Simulation summary

[hybrid DFT (HSE06)] wurtzite AlN (P63mc), Li on Al's site next to Zn on Al's site, charge 0, spin 3/2, about Cs symmetry, nucleus: Al with 4 N at 1.87 to 1.89 Å, 1.89 Å from the atom with the most spin, mean of 2 alike, the higher in isotropic coupling's size of 2 such (remark: the isotropic part lacks core polarization): smallest-magnitude principal value of the ²⁷Al hyperfine tensor = -8.48 MHz, principal ²⁷Al hyperfine coupling of second-largest magnitude = -9.53 MHz, largest-magnitude principal value of the ²⁷Al hyperfine tensor = -9.70 MHz
[hybrid DFT (HSE06)] theta-Al2O3 (C2/m), Hf on Al's site, charge 0, spin 1/2, on the Al site with 6 O at a mean 1.93 Å, about Cs symmetry, nucleus: Al with 4 O at 1.76 to 1.79 Å, 3.0 Å from the atom with the most spin, mean of 2 alike (remark: the isotropic part lacks core polarization): smallest-magnitude principal value of the ²⁷Al hyperfine tensor = 6.21 MHz, principal ²⁷Al hyperfine coupling of second-largest magnitude = 7.09 MHz, largest-magnitude principal value of the ²⁷Al hyperfine tensor = 23.4 MHz
[hybrid DFT (HSE06)] A-type lanthana, vacancy–aluminum complex (Va_O–Al_La), charge -2, spin 1, on the O site with 4 La at a mean 2.39 Å, about C1 symmetry, nucleus: Al with 3 O at 1.83 to 1.86 Å, part of the defect, 3.91 Å from the atom with the most spin (remark: the ground state is unsure; probably depends on the cell's size; the isotropic part lacks core polarization): smallest-magnitude principal value of the ²⁷Al hyperfine tensor = 4.40 MHz, principal ²⁷Al hyperfine coupling of second-largest magnitude = 5.07 MHz, largest-magnitude principal value of the ²⁷Al hyperfine tensor = 5.49 MHz